Formula	Space group	Method	Result
KNaTiO3	C2/c	hybrid DFT (HSE06)	mean atomic volume 14.4 Å3/atom
hexagonal La₂O₃ (011̄1) surface	-	DFT (r2SCAN)	ionisation energy 5.01 eV